First-principles data

Formula & Symmetry & Case & Functional & Remark & Result \\
\hline
copper dialuminide (CuAl2) & I4/mcm & dissolved Pd, rich limits set by the pure elements or spontaneous vacancies, ignoring other compounds & optB86b-vdW on r²SCAN geometries & the same calculation in r2SCAN missed its lab check & Cu-rich equilibrium activation enthalpy of diffusion via V_Al, with its most stable site as the zero of energy 2.13 eV; activation energy for Al-vacancy-mediated diffusion at equilibrium under Al-rich conditions, referenced to the most stable site 3.09 eV \\
scandium trialuminide (Al3Sc) & Pm-3m & dissolved Ag, rich limits set by the pure elements or spontaneous vacancies, ignoring other compounds & r2SCAN meta-GGA & this method missed its lab check & activation energy for Al-vacancy-mediated diffusion at equilibrium under Al-rich conditions, referenced to the most stable site 2.68 eV; Sc-rich equilibrium activation enthalpy of diffusion via V_Al, with its most stable site as the zero of energy 2.03 eV \\
TiAl3 & I4/mmm & dissolved Mg, rich limits set by the pure elements or spontaneous vacancies, ignoring other compounds & optB86b-vdW on r²SCAN geometries & the same calculation in r2SCAN missed its lab check; this route is in doubt & Ti-rich equilibrium activation enthalpy of diffusion via V_Al, with its most stable site as the zero of energy 2.62 eV; activation energy for Al-vacancy-mediated diffusion at equilibrium under Al-rich conditions, referenced to the most stable site 3.74 eV \\